Simulation summary

Crystal	Space group	Method	Exfoliation energy excluding the vdW contribution [meV Å⁻²]
orthorhombic silicon monoselenide (SiSe)	Pnma	r²SCAN+rVV10	14.2
CrNbSe5	P21/m	r²SCAN+rVV10	8.6